Computed values

Hf<sub>2</sub>RuTa<sub>3</sub> (space group P6<sub>3</sub>/mmc, no. 194) | r2SCAN | magnitude of C<sub>Q</sub>(Ta): 607 MHz | position of the highest-frequency peak in the tantalum NQR spectrum: 126 MHz | Ru-site V<sub>zz</sub>: 4.83 ×10²¹ V/m² | Ru quadrupolar asymmetry parameter η<sub>Q</sub>: 0.00 | magnitude of C<sub>Q</sub>(Ru): 53.7 MHz | position of the highest-frequency peak in the ruthenium NQR spectrum: 16.1 MHz